DFT results

Cl/Ge(100) at a coverage of 3.1 nm⁻² (substrate initially bare with p(2×2) buckled dimers), recoil ejection of GeCl from the surface, kick along the outward normal to the group GeCl as a whole, which has 3 Ge-Ge bonds to the surface and whose Ge lies 2.03 Å below the highest atom, 1.28 nm² cell at 0 K by r2SCAN (remark: Bader's method divides the host's own bonds unreliably) → pre-recoil Bader charge QB of the Ge that receives the kick 0.47 e, avg. Bader charge (bonded Ge neighbors, pre-kick) 0.13 e